With HSEsol, we obtain for the monoclinic SrCF (010) surface in #12 (6.1 Å film) a theoretical smallest direct gap of 4.456 eV.